{"compound": "monoclinic ZrO2", "space_group": "P21/c", "system": "Cl on O's site next to Hf on Zr's site, charge 0, spin 1/2, on the O site with 3 Zr at a mean 2.09 Å, about C1 symmetry, nucleus: O with 4 Zr at 2.10 to 2.30 Å, 2.1 Å from the atom with the most spin", "method": "r2SCAN on HSE06 geometries", "quadrupole coupling eQVzz/h of ¹⁷O [MHz]": -0.38, "net spin on the atom (in its Voronoi cell) [electrons]": 0.067}
{"compound": "monoclinic HfO2", "system": "(Ca_Hf–Nb_Hf) defect complex, charge -2, spin 1/2, about C1 symmetry, nucleus: O with 1 Nb at 2.03 Å and 2 Hf at 2.06 to 2.11 Å, 2.03 Å from the atom with the most spin", "method": "PBEsol on HSE06 geometries", "remark": "the sign means little, as η is near 1", "quadrupole coupling eQVzz/h of ¹⁷O [MHz]": 1.41}
{"compound": "alpha-Al2O3", "system": "(Hf_Al–Hf_Al) defect complex, charge 0, spin 1, about Ci symmetry, nucleus: O with 2 Al at 1.77 to 1.86 Å and 2 Hf at 2.07 to 2.11 Å, 2.07 Å from the atom with the most spin, mean of 2 alike", "method": "HSE06", "remark": "the ground state is unsure; the sign means little, as η is near 1", "quadrupole coupling eQVzz/h of ¹⁷O [MHz]": -1.83, "field-gradient asymmetry η": 0.95}